Crystal & Symmetry & Case & Method & Workfunction [eV] & measured \\
\hline
TbSnGe & Cmcm & (021) surface & r2SCAN & 4.43 & - \\
ZrV5C6 & C2/m & (10-1) surface & r2SCAN & 3.89 & - \\
ScTa2O6 & P21/c & (11-1) surface & r2SCAN+rVV10 & 4.01 & - \\
RhSb3 & Im-3 & (100) surface & r2SCAN+rVV10 & 4.67 & - \\
HfZnAl & Cmmm & (511) surface & r2SCAN & 4.03 & - \\
Zr2Co2Zn & P4/mbm & (111) surface & r2SCAN & 3.87 & - \\
Y3Cu2 & Cmmm & (041) surface & r2SCAN & 3.24 & - \\
MgPd6Sn & P4/mmm & (100) surface & r2SCAN & 4.69 & - \\
Nb4Re & R-3m & (11-20) surface & r2SCAN & 4.50 & - \\
La2SbO & P4/nmm & (110) surface & r2SCAN & 2.12 & - \\
PrFe4B4 & P42/n & (100) surface & r2SCAN & 2.84 & - \\
lanthanum monogermanide (LaGe) & Pnma & (210) surface & r2SCAN+rVV10 & 3.26 & - \\
Zr5Sb3S & P63/mcm & (10-12) surface & PBEsol & 3.61 & - \\
HfVW & Imma & (001) surface & r2SCAN & 3.70 & - \\
CaNi4Sn2 & I4/mcm & (110) surface, treated as non-magnetic & r2SCAN & 2.85 & - \\
Heusler CuAuZn2 & Fm-3m & (111) surface & PBEsol & 4.49 & - \\
Ta5B6 & Cmmm & (111) surface & r2SCAN & 4.33 & - \\
Zr3Pd4 & R-3 & (10-10) surface & r2SCAN+rVV10 & 3.83 & - \\
Zr6In2N & Fm-3m & (111) surface & r2SCAN & 4.01 & - \\
ScRe2O6 & P21/c & (010) surface & r2SCAN+rVV10 & 5.67 & - \\
CaNiGe2 & Cmcm & (111) surface, treated as non-magnetic & PBEsol & 4.08 & - \\
LaZrPd6 & P4/mmm & (113) surface & r2SCAN & 3.89 & - \\
SrMg9Ag3 & C2/m & (011) surface & r2SCAN & 3.66 & - \\
Zr4CuGe & P4/mcc & (211) surface & r2SCAN & 3.96 & - \\
La3Au4 & R-3 & (10-10) surface & r2SCAN & 2.84 & - \\
Nd2BiN & P4/nmm & (001) surface & r2SCAN+rVV10 & 3.82 & - \\
HfTi2N & P63/mmc & (10-10) surface & r2SCAN & 3.88 & - \\
Ta2NbAlB8 & P6/mmm & (0001) surface & r2SCAN & 4.72 & - \\
MnP-type platinum monogermanide & Pnma & (001) surface & r2SCAN & 4.76 & - \\
α-scandium & - & (11-20) surface & r2SCAN+rVV10 & 3.25 & Sc (hcp, P63/mmc): work function = 3.5 eV \\
Sc2Co3Ir & P63/mmc & (10-12) surface & r2SCAN & 3.62 & - \\
Sc3SiSe2 & C2/c & (131) surface & r2SCAN & 3.49 & - \\